Calculated properties

## methylated amorphous SiO2 (a model of SiOCH), with 2.8 Si-CH3 and 1.4 OH per nm², reaction OH* + phenol → OPh* + H2O, 1.45 nm² cell, gas at 10 Pa
transition-state theory on r²SCAN+rVV10 results
remark: this method missed its lab check on sticking probabilities; one patch of a glass that a learned potential made; the slab may have a lower form; with estimated vibrations
log10 of the net rate per site in s⁻¹ at 150 °C, ignoring competing reactions: -9.1
log10 of the net rate per site in s⁻¹ at 250 °C, ignoring competing reactions: -7.7
log10 of the net rate per site in s⁻¹ at 350 °C, ignoring competing reactions: -6.7
log10 of the net rate per site in s⁻¹ at 450 °C, ignoring competing reactions: -5.9